## first intermediate in the aqueous cleavage of the Si-N bond of Si(NHSiH3)(NH2)2-NHSiH3 (a cluster model of silicon nitride) by HF2⁻ with NH4⁺, 3 further explicit waters, etchant at 1 mol/L, its parts already together, associative path; at this point: adduct
B3LYP-D4/C-PCM results
Si-N bond distance (bond to the leaving group): 1.741 Å
Si–F bond distance (new bond): 1.738 Å
∠(new bond, bond to LG): 90 °

## the first intermediate in the aqueous cleavage of the Si-N bond of Si(OH)3-NHSi(OH)3 (a cluster model of silicon nitride) by water (helped by NH3), 3 further explicit waters, etchant at 1 mol/L, associative path; at this point: adduct
B3LYP-D4/C-PCM results
Si-N bond distance (bond to the leaving group): 1.755 Å

## reactant complex of the gas-phase ligand exchange Mo((CH3)3CN)2(N(CH3)2)2 + SiH2Cl2 → MoH((CH3)3CN)2(N(CH3)2) + SiHCl2N(CH3)2, 2S+1 = 1
ωB97X-D3(BJ) results
Si–N separation for the bond created by the reaction: 2.02 Å
Mayer bond order of the Si–N bond formed in the reaction: 0.57

## the third transition state in the aqueous cleavage of the Si-N bond of SiF2-NH in the ring SiF2NH(SiH2NH) (a cluster model of silicon nitride) by water, 3 further explicit waters, in pure water, associative path; at this point: Si-N breaks
B3LYP-D4/C-PCM results
Si-N bond distance (bond to the leaving group): 2.360 Å
imaginary frequency (absolute value): 132 1/cm

## first TS of aqueous acid hydrolysis involving H3O⁺ that cleaves the Si-N bond of the silicon nitride model cluster SiF3-N(SiH3)2, 6 further explicit waters, etchant at 1 mol/L, associative path; at this point: Si-O forms
B3LYP-D4/C-PCM results
Si-N bond distance (bond to the leaving group): 1.692 Å
imaginary frequency (absolute value): 123 1/cm
forming Si–O bond distance: 2.300 Å
angle between the incoming and leaving groups at the reaction center: 88 °

## fifth transition state in the aqueous cleavage of the Si-N bond of SiF3-NHSi(OH)3 (a cluster model of silicon nitride) by water (helped by H3PO4), 3 further explicit waters, etchant at 1 mol/L, associative path; at this point: 2 H transfers
B3LYP-D4/C-PCM results
Si-N bond distance (bond to the leaving group): 1.970 Å
imaginary frequency (absolute value): 180 1/cm

## second transition state in the aqueous cleavage of the Si-N bond of Si(NH2)2-NH in the ring Si(NH2)2NH(SiH2NH)3 (a cluster model of silicon nitride) by HF with H3O⁺, 3 further explicit waters, etchant at 1 mol/L, its parts already together, associative path; at this point: 2 H transfers
B3LYP-D4/C-PCM results
Si-N bond distance (bond to the leaving group): 1.730 Å
imaginary frequency (absolute value): 677 1/cm

## the first transition state in the aqueous cleavage of the Si-N bond of Si(OSiH3)(NH2)2-NHSiH3 (a cluster model of silicon oxynitride) by OH⁻ with N(CH3)4⁺, 3 further explicit waters, etchant at 1 mol/L, its parts already together, associative path; at this point: Si-O forms
B3LYP-D4/C-PCM results
Si-N bond distance (bond to the leaving group): 1.723 Å
imaginary frequency (absolute value): 101 1/cm
forming Si–O bond distance: 2.737 Å
angle between the incoming and leaving groups at the reaction center: 75 °

## the third intermediate in the aqueous cleavage of the Si-N bond of Si(NH2)F2-NHSiH3 (a cluster model of silicon nitride) by H3PO4 with H3O⁺, 3 further explicit waters, etchant at 1 mol/L, its parts already together, associative path; at this point: adduct
B3LYP-D4/C-PCM results
Si-N bond distance (bond to the leaving group): 1.931 Å

## transition state of the gas-phase protolysis SiH(N(CH3)2)3 + PH3 → CH3N(CH3)SiH(PH2)N(CH3)CH3 + HN(CH3)2, on the singlet potential energy surface
ωB97X-D3(BJ) results
Si-N distance (breaking bond): 1.88 Å
order of the breaking silicon-nitrogen bond from Mayer analysis: 0.71
H-P distance (breaking bond): 2.20 Å
order of the breaking hydrogen-phosphorus bond from Mayer analysis: 0.34
forming Si–P bond length: 3.01 Å
Mayer bond index for the forming Si-P bond: 0.42

## the first intermediate in the aqueous cleavage of the Si-N bond of Si(NHSiH3)(NH2)2-NHSiH3 (a cluster model of silicon nitride) by H2PO4⁻, 3 further explicit waters, etchant at 1 mol/L, associative path; at this point: adduct
B3LYP-D4/C-PCM results
Si-N bond distance (bond to the leaving group): 1.755 Å
Si–O bond distance (new bond): 1.781 Å
∠(new bond, bond to LG): 92 °

## the second transition state in the aqueous cleavage of the Si-N bond of SiF3-N(SiH3)2 (a cluster model of silicon nitride) by HF, 6 further explicit waters, etchant at 1 mol/L, associative path; at this point: Si-O forms
B3LYP-D4/C-PCM results
Si-N bond distance (bond to the leaving group): 1.766 Å
imaginary frequency (absolute value): 65 1/cm
forming Si–O bond distance: 2.673 Å
angle between the incoming and leaving groups at the reaction center: 82 °

## second TS of Si-N bond breaking in the Si₃N₄ model cluster Si(OH)F2-NHSiH3 by HF together with H3PO4 in aqueous solution, 3 further explicit waters, etchant at 1 mol/L, its parts already together, associative path; at this point: H transfer
B3LYP-D4/C-PCM results
Si-N bond distance (bond to the leaving group): 1.783 Å
imaginary frequency (absolute value): 916 1/cm